Calculated properties

rev-vdW-DF2//r2SCAN+rVV10 gives the reaction O-AlCl2* + H2O2 → O-AlCl(OOH)* + HCl (co-reactant's ligand exchange; following O-H* + AlCl3 → O-AlCl2* + HCl; the grafted Al is bonded to one O and one OH of the surface) on low-cristobalite SiO₂(101) carrying 4.9 single (Q³) SiOH groups per 100 Å² (simulation cell of area 1.63 nm²) (remark: not checked against measurements) an adsorption energy before reaction (negative if bound) of -0.93 eV, a reaction energy (from the separated reactants to the separated products) of 0.22 eV, a reaction energy (from the separated reactants to the adsorbed products, before desorption) of -0.23 eV and a desorption energy of the gaseous product of 0.45 eV.